| formula | symmetry | system | theory | remark | result |
|---|---|---|---|---|---|
| Zr2Sb | No. 139 | (100) slab, 4.1 Å thin film | hybrid DFT (HSE06) | - | E_vac − E_F 3.58 eV |
| TaPd2Au | No. 69 | - | EAM (force field) | - | V/N 16.3 Å3/atom |
| ordered GaTe0.5S0.5 | - | sheet | GAM | - | theoretical maximum bandgap in the neighbourhood of the Fermi energy 1.498 eV; theoretical energy gap between occupied and unoccupied states 1.498 eV |
| GeAsSe | No. 12 | sheet, 2 monolayers | r2SCAN+D3(BJ)-ATM | - | cleavage energy E_cl 0.32 J/m2 |
| HfZrS2Te2 | - | neutral Hf-on-Te antisite (next to 1 Hf and 2 Zr) in a sheet, 36-atom cell | DFT (r2SCAN) | - | theoretical maximum bandgap in the neighbourhood of the Fermi energy 0.296 eV; theoretical energy gap between occupied and unoccupied states 0.093 eV |
| Cd2ZnS3 | Pmn21 | - | hybrid DFT (HSE06) | - | lattice parameter a 4.037 Å; b 12.24 Å; c lattice constant 5.708 Å; calculated density 4.549 g/cm³; mean distance to the closest neighbouring atom 2.442 Å; minimum nearest-neighbour distance 2.351 Å |
| ordered InAs0.2Sb0.8 | No. 82 | (100) slab, 15.2 Å thin film | r2SCAN+D4 | - | surface energy σ 0.72 J/m2 |
| HgGeSe | No. 11 | (100) slab, 3.9 Å thin film | DFT (r2SCAN) | doubtful: this method may have relaxed the cell to another structure than the given one | CBM depth below vacuum 3.79 eV |
| Sc4CoPd2Zn | No. 166 | neutral missing Co atom, periodic cell with 32 atoms | DFT (r2SCAN) | - | average outward displacement of the defect's nearest neighbors 0.017 Å; displacement d_max of the most displaced host atom 0.043 Å |
| Ba3PbO4 | Amm2 | - | HSE06+D3 | - | electron effective mass 0.89 m0 |
| Co21NiPt2 | No. 71 | - | EAM (force field) | - | V/N 11.4 Å3/atom |
| HfZrAg2 | P4mm | - | DFT-PBEsol | - | formation energy -0.15 eV atom⁻¹ |
| La2Pt3AgSi4 | No. 115 | neutral missing Si atom (site 2 of 3), 40-site supercell, all Δμ = 0 relative to the elemental phases | DFT-PBEsol | - | defect formation enthalpy ΔH_f 2.21 eV |
| Sc5Ga2Te | No. 69 | Zn on the Ga site, site fraction 1/8 | hybrid DFT (HSE06) | - | near-Fermi-level density of states (DOS, window half-width ≈ 0.4 eV) 0.681 states/eV per atom |
| post-perovskite MgGeO3 | Cmcm | (110) surface, 8.1 Å film | HISS+SOC | - | CBM depth below vacuum 3.12 eV |
| Sr2InSbO6 | No. 14 | neutral In on the Sb site, periodic cell with 40 atoms | optB88-vdW | doubtful: the moment doesn't fit the electron count, so bands are partly filled on this k-mesh | net spin magnetic moment per cell 1.812 μB; maximum atom-resolved spin moment 0.167 μB |
| MgPdAu6 | No. 69 | - | EAM (force field) | - | modulus of rigidity (Hill average) 26.60 GPa; isotropic Young's modulus in the Voigt–Reuss–Hill (VRH) scheme 75.32 GPa; Hill-averaged Poisson ratio 0.416; longitudinal sound speed in the polycrystalline material 3.393 km s⁻¹; transverse elastic wave velocity in the polycrystal 1.289 km s⁻¹; Debye characteristic temperature from elastic data 169.2 K |
| TaNi5 | No. 12 | (100) slab, 15.2 Å thin film | r2SCAN+rVV10 | - | surface energy σ 2.97 J/m2 |
| MoPtNi2 | No. 139 | - | hybrid DFT (HSE06) | - | theoretical energy gap 0.00 eV |
| YScPd | P-62m | (10-10) surface, 6.1 Å film | r2SCAN+SOC | - | E_vac − E_F 2.99 eV |
| Au3Sn2 | Fdd2 | - | DFT (r2SCAN) | - | formation energy -0.05 eV atom⁻¹ |
| Ti5Se4 | No. 87 | I on the Se site, site fraction 1/12 | SG4 | - | near-Fermi-level density of states (DOS, window half-width ≈ 0.4 eV) 0.708 states/eV per atom |
| YScCSe | R3m | neutral Xe interstitial, 64-atom cell | SOGGA | - | theoretical energy gap between occupied and unoccupied states 0.000 eV |
| Mg2ZrRh | No. 216 | Cd on the Mg site (next to 4 Mg and 4 Zr), site fraction 1/16 | MACE-MPA-0 (machine-learned potential) | - | substitution energy E_sub -0.15 eV |
| anti-CdI2-type Ta2C | - | Zr on the Ta site, site fraction 1/18 | DFT (r2SCAN) | - | near-Fermi-level density of states (DOS, window half-width ≈ 0.4 eV) 0.259 states/eV per atom |
| Mg2RhGa | P63/mmc | - | DFT (r2SCAN) | - | near-Fermi-level density of states (DOS, window half-width ≈ 0.4 eV) 0.501 states/eV per atom |
| K2CrOF5 | C2/c | neutral K vacancy, 36-atom cell | HSE03 | - | net spin magnetic moment per cell 3 μB |
| Hf4FeZn | No. 123 | - | DFT-PBEsol | - | V/N 18.0 Å3/atom |
| PdNi3B2 | Fmm2 | (110) surface, 3.7 Å film | hybrid DFT (HSE06) | doubtful: it includes the strain energy of another functional's geometry | surface energy σ 1.74 J/m2 |
| SrAl5Ga | No. 99 | - | DFT-PBEsol | - | V/N 21.2 Å3/atom |
| ordered Cd0.5Zn0.5Se0.25Te0.75 | No. 156 | I on the Te site (site 2 of 3), site fraction 1/12 | hybrid DFT (HSE06) | - | substitution energy E_sub 0.98 eV |
| In2GaP2As | No. 8 | neutral missing P atom (site 1 of 4), periodic cell with 36 atoms | hybrid DFT (HSE06) | doubtful | theoretical maximum bandgap in the neighbourhood of the Fermi energy 0.818 eV; net spin magnetic moment per cell 0.250 μB; maximum atom-resolved spin moment 0.037 μB |